Simulation summary

According to rev-vdW-DF2, the reaction CCHCH(O)CC* → CCCHO* + CHC* on Ru(10-15) (remark: this method missed its lab check) has an activation barrier from the adsorbed reactant of 0.99 eV.